At the HSE06 on r2SCAN geometries level, a Zn atom (bonded to 4 O; 2.59 Å from the defect) at interstitial H (charge -1; as a hydroxyl; nearest metals Zn at 2.6 Å, In at 2.6 Å, In at 2.7 Å, Ga at 3.0 Å and In at 3.4 Å) in amorphous phase of InGaZnO4 (270 K/ps quench) (remark: such values missed their lab check; a learned potential made the glass; metals trap two of the electrons, and in HSE06 such forms are almost never as stable as charge +1) shows a nuclear quadrupole coupling constant C_Q of ⁶⁷Zn of 15.7 MHz.

According to HSE06 on r2SCAN geometries, a Zn atom (bonded to 4 O; 2.53 Å from the defect) at interstitial H (charge -1; as a hydroxyl; nearest metals Ga at 2.3 Å, Zn at 2.4 Å, Zn at 2.5 Å, Zn at 2.5 Å and In at 3.1 Å) in amorphous In-Ga-Zn-O (In:Ga:Zn = 1:1:2) (remark: such values missed their lab check; a learned potential made the glass; it may ionize in a larger cell; metals trap two of the electrons, and in HSE06 such forms are almost never as stable as charge +1; the sign means little, as η is near 1) has a nuclear quadrupole coupling constant C_Q of ⁶⁷Zn of -36.2 MHz.